Computed values

| Crystal | Case | Theory | Remark | Mean energy of the second-lowest Sc d level in the conduction band (above the valence band edge) [eV] | Bottom of the second-lowest Sc d level in the conduction band (above the valence band edge) [eV] | Top of the second-lowest Sc d level in the conduction band (above the valence band edge) [eV] | Filling of the second-lowest Sc d level in the conduction band [%] | Share on Sc of the second-lowest Sc d level in the conduction band [%] |
|---|---|---|---|---|---|---|---|---|
| InAs:Sc (F-43m, [Sc] = 1.1×10²¹ cm⁻³, 6.25% of the In sublattice) | ordered doping with neutral centers, lattice parameters constrained to undoped r2SCAN+rVV10 values, excluding spin-orbit coupling | r²SCAN | not checked against measurements | 3.51 | 3.14 | 3.81 | 0.0 | 33 |